Computed values

[DFT (r2SCAN)] HfNbNO3 (P21), under biaxial strain of -1% in the (001) plane: volume = 11 Å³ per atom